First-principles data

[DFT-LDA] MgCd2Zn2O5 [I-4m2], +1.6% biaxial strain in the (001) plane: ΔE vs. the undeformed cell = 1.331 meV/atom, avg. in-plane stress (+ = tension) = 1.106 GPa